First-principles data

crystal; case; method; remark; result
N_O near the Al₂O₃/Al₀.₂₅Ga₀.₇₅N(0001) interface; 1.0 Å into the amorphous Al2O3 from interface 1, the Ga face, (0001), of Al0.25Ga0.75N against Al2O3, at a site bonded to 2 Al + 1 Ga; HSE06; "one site in one model; a metastable level; not converged with the cell's size; this method missed its lab check; includes rebonding"; configuration coordinate displacement ΔQ for the +1/0 transition 9.9 amu^½ Å
beta-silicon carbide; chlorine on the carbon site (Cl_C), net spin 0 μB at charge +3 and 1 μB at charge +2; HISS; -; "configuration coordinate displacement ΔQ for the +3/+2 transition 0.30 amu^½ Å; maximum atomic displacement between charge states +3 and +2 0.02 angstrom"